First-principles data

## PdPtSi in Pm, monoclinic, substitutional Co impurity at the Pt site (CoPt) (site 1 of 3), substituted fraction x = 1/12
PET-OMat-S (machine-learned potential) results
substitution energy: 0.57 eV

## ZnBa3N2O in P4/mmm, tetragonal, substitutional Si impurity at the N site (SiN), substituted fraction x = 1/8
PBEsol results
remark: doubtful: the moment doesn't fit the electron count, so bands are partly filled on this k-mesh
calculated widest gap near the Fermi level: 0.459 eV
calculated gap between filled and empty levels: 0.000 eV

## α-PbO2-type GeO2, substitutional Li impurity at the Ge site (LiGe), substituted fraction x = 1/8
HSE06 results
calculated widest gap near the Fermi level: 1.934 eV
calculated gap between filled and empty levels: 0.194 eV
net spin moment of the cell: 3 μB
largest spin moment on one atom: 0.751 μB
lab value: undoped GeO2 (amorphous): optical gap = 5.6 eV (absorption edge, fused glass)

## Zr3HfSeTe7 in Pm, monoclinic, substitutional Bi impurity at the Te site (BiTe) (site 5 of 7), substituted fraction x = 1/14
rVV10 results
density of states within about 0.4 eV of the Fermi level: 0.364 states/eV per atom

## Mn4Sr2Si3Ge in Amm2, orthorhombic
SevenNet-l3i5 (machine-learned potential) results
remark: doubtful: it relaxed to a cell whose proportions differ from the given one's by over 8%
bulk modulus: 60 GPa

## Sc2MgN(10-10) surface in P63/mmc, hexagonal, slab thickness = 5.5 Å
PET-OMAD-S (machine-learned potential) results
surface energy: 1.30 J/m²

## kesterite SnCu2BeSe4, substitutional Pb impurity at the Sn site (PbSn), substituted fraction x = 1/4
r2SCAN results
lattice constant a: 5.612 Å
lattice constant c: 11.06 Å
mean distance from the doped site to its 4 nearest neighbours: 2.689 Å
change in volume per atom: 0.944 %

## BiSrAsO5 in P-1, triclinic, substitutional Cl impurity at the O site (ClO) (site 5 of 5), substituted fraction x = 1/30
mBJ results
net spin moment of the cell: 1 μB
largest spin moment on one atom: 0.326 μB

## 2H-MoTe2 in P63/mmc, Li substituting for Mo, 1 in 8
r2SCAN+rVV10 results
remark: doubtful: the moment doesn't fit the electron count, so bands are partly filled on this k-mesh
net spin moment of the cell: 3.125 μB
largest spin moment on one atom: 0.755 μB

## CdCu2GeSe4 in Pc, monoclinic, substitutional Al impurity at the Cd site (AlCd), substituted fraction x = 1/4
HSE06 results
substitution energy: 0.46 eV

## TaAs2(010) surface in C2/m, monoclinic, slab thickness = 8.4 Å
PET-MAD-S 1.6 (machine-learned potential) results
surface energy: 1.79 J/m²

## V2AgO6 in P-1, (100) surface, 3.5 Å film
HSE06 results
calculated band gap: 1.45 eV

## Hf4MoGe3 in I4/mcm, (101) surface, 11.7 Å film
OFR2 results
density of states within about 0.2 eV of the Fermi level: 0.632 states/eV per atom

## Ir2Ti3Ge3(10-10) surface in P-62m, hexagonal, slab thickness = 18.3 Å
PBEsol results
density of states within about 0.2 eV of the Fermi level: 0.785 states/eV per atom

## PdRhSrP2 in I-4m2, tetragonal, substitutional Li impurity at the Pd site (LiPd), substituted fraction x = 1/5
MACE-MPA-0 (machine-learned potential) results
substitution energy: -0.35 eV

## AgCu2 in Fd-3m
BEEF-vdW results
density of states within about 0.4 eV of the Fermi level: 0.285 states/eV per atom

## Rb2LiInF6 in Fm-3m, Sr substituting for Rb, 1 in 8
PET-OMat-S (machine-learned potential) results
substitution energy: -1.63 eV

## Ga2Cu2NiPdZr2 in P-4m2, tetragonal
r2SCAN results
lattice constant a: 4.357 Å
lattice constant c: 6.319 Å

## CuMgP(110) surface in F-43m, cubic, slab thickness = 6.1 Å
PBEsol results
work function: 3.83 eV

## MgCN2 in R-3m, (11-20) surface, 9.8 Å film
HSE06 results
surface energy: 0.67 J/m²

## WYN3 in P21/m, monoclinic, substitutional Sr impurity at the Y site (SrY), substituted fraction x = 1/8
r2SCAN results
remark: doubtful: the cells may differ in a second way, such as a distortion that only some of them made, so their differences needn't come from the stated change
mean distance from the doped site to its 6 nearest neighbours: 2.612 Å
change in volume per atom: 1.516 %

## Mo3S3SeTe2 in Cm, monoclinic
r2SCAN+D3(BJ) results
volume: 20.9 Å³ per atom

## Cu2PdSc4Mg in R-3m, rhombohedral
HSE06 results
density of states within about 0.4 eV of the Fermi level: 0.597 states/eV per atom

## Y2CaO2 in I4/mmm, tetragonal
HSE06 results
remark: doubtful: it includes the strain energy of another functional's geometry
formation energy: -2.44 eV per atom